Simulation summary

crystal, symmetry, system, theory, remark, result
Gd3Mn2C6, P63/m, -, PBE+U, -, max. atomic spin moment ms 6.910 Bohr magnetons
HfOS, P213, -, DFT-PBE, -, B0 143 GPa
TiV3O8, Cm, -2.4% biaxial strain in the (001) plane, DFT-PBEsol, -, cell volume per atom 11.0 Å³ per atom
GaAl3N4, Cm, "+1% biaxial strain in the (001) plane, other dimensions held", DFT-r2SCAN, -, harmonic mean of the directional hole effective masses 0.709 m_0
Sc4AlN5, R-3m, +3.6% shear strain between [11-20] and [1-100], DFT-PBE, -, energy relative to the unstrained structure 6.576 meV atom⁻¹; shearing stress (τ) 5.354 GPa
SnZnO2, P4/nmm, -, rev-vdW-DF2, -, cell volume per atom 17.1 Å³ per atom
Y3TlZnP4, P-43m, -, DFT-PBE, -, lowest optical-branch frequency at the BZ center (negative for an imaginary mode) 50.84 cm^-1; average high-frequency dielectric constant 8.435
HfZrO4, P21/c, -, DFT (LDA), doubtful: it includes the strain energy of another functional's geometry, ΔE relative to Pban 58.71 meV atom⁻¹
NaZnBO3, C2/c, -, SevenNet-l3i5+D3(BJ) (machine-learned potential), -, E_f -1.95 eV/atom
Ag3Cu3Sn2, Pm, -, MACE-MPA-0 (machine-learned potential), -, lowest optical-branch frequency at the BZ center (negative for an imaginary mode) 45.52 cm^-1
Ge5Si, Imm2, -0.75% (001) biaxial strain, DFT (LDA), without LO-TO splitting, maximum zone-center phonon frequency (no LO-TO splitting) 401 cm^-1
WHfS2Te2, P-6m2, -, rev-vdW-DF2, -, cell volume per atom 22.6 Å³ per atom
Sb2OTe2, -, "sheet, -1.5% biaxial strain in its plane", PBE+D3(BJ), -, calculated VBM–CBM gap 0.79 eV
InGa4AlN6, P3m1, -, HSE06@PBE, -, calculated smallest direct gap 2.024 eV
AgInSeS, I212121, -, DFT (LDA), -, cell volume per atom 24.9 Å³ per atom
InSnO3Br, Pmmm, +0.8% biaxial strain in the (001) plane, DFT-PBEsol, -, energy relative to the unstrained structure 1.698 meV atom⁻¹; average in-plane stress (tensile positive) 2.281 GPa